According to vdW-DF-C09, Ir substituting for Ge in alpha-cristobalite GeO2 in P41212 (1 in 8) (remark: doubtful: it includes the strain energy of another functional's geometry) has a substitution energy of 5.44 eV. At the PBEsol level, a (112̄0)-oriented surface of Hf₂WTiC₄ in R3m, #160 (7.9 Å film) shows a theoretical band gap of 0.00 eV. According to MS-B86bl, Si₄GeCSn₂ in Pm, #6 has an E_f of 0.37 eV per atom. At the PBEsol level, a (101)-oriented surface of Co₃Si in I4/mcm, #140 (8.0 Å film) shows a surface energy per unit area of 2.30 J/m².